Simulation summary

crystal; space group; method; remark; result
β-(In0.125Ga0.875)2O3–β-(In0.25Ga0.75)2O3 heterointerface on a (001) β-(In0.125Ga0.875)2O3 substrate; -; a dielectric-dependent hybrid+SOC; this method failed a lab check: barrier for holes; valence-band offset (β-(In0.125Ga0.875)2O3 minus β-(In0.25Ga0.75)2O3) -0.0532 eV
Fm-3m LiCl(100) on Pnma SrZrO3(101); -; r²SCAN+rVV10; -; "W_sep 0.879 J m⁻²; d_min (film–substrate) 1.83 angstrom; interface dipole potential step ΔV 2.16 eV"
Zr5Si3/CdS(10-10) stack; -; r²SCAN with HSE06 band edges; "this method failed a lab check: a barrier's change between two contacts on one III–V crystal; this method failed a lab check: a barrier's change between two nitrides or other such compounds on Si or Ge"; "n-type barrier height 0.194 eV; p-type barrier height 1.97 eV"
Y0.7P0.3O1.8/4H-SiC gate stack; -; r2SCAN meta-GGA; a learned potential made the glass; "insulator density 4.25 g/cc; ion-clamped dielectric constant of the insulator 3.17"
monoclinic MgWO4(110)/cubic InP(110) junction; -; r²SCAN+rVV10; -; "W_sep 0.457 J m⁻²; d_min (film–substrate) 2.15 angstrom; interface dipole potential step ΔV -0.267 eV"
InAs–InAs0.125P0.5625Sb0.3125 heterointerface on a (001) GaSb substrate; -; HSE06+SOC; -; "valence-band offset (InAs minus InAs0.125P0.5625Sb0.3125) -0.123 eV; computed Eg(InAs) 0.263 eV"
Ta3Sb on amorphous ZrO2; -; r2SCAN meta-GGA; "a learned potential made the glass; this method failed a lab check: effective work function on HfO₂"; metal gate effective work function 4.14 eV
P63/mmc Mg(0001) on P63/mmc Zr(0001), fit 3; -; r²SCAN+rVV10; -; "W_sep 2.55 J m⁻²; d_min (film–substrate) 3.21 angstrom; V_CPD -0.516 eV"
Zn2SnS4; I-42m; r2SCAN meta-GGA; -; computed band gap 2.18 eV
BeSiSb2; I-42d; r²SCAN+rVV10; -; "density ρ 4.79 g/cc; E_hull (compound itself excluded from the hull) 39 meV/atom; cohesive energy per atom 3.53 eV atom⁻¹"
δ-NbN(100)/tetragonal InGaAs2(100) [zincblende (110)] junction; -; r²SCAN+rVV10; -; "d_min (film–substrate) 2.72 angstrom; interface dipole potential step ΔV -1.65 eV"
InGaAs (In fraction 0.5)–In0.0625Al0.1875Ga0.75As heterointerface on a (001) InP substrate; -; HSE06+SOC; -; "conduction-band offset (In0.0625Al0.1875Ga0.75As minus In0.5Ga0.5As) 0.305 eV; valence-band offset (In0.5Ga0.5As minus In0.0625Al0.1875Ga0.75As) -0.0472 eV; computed Eg(In0.5Ga0.5As) 0.652 eV; computed Eg(In0.0625Al0.1875Ga0.75As) 0.909 eV"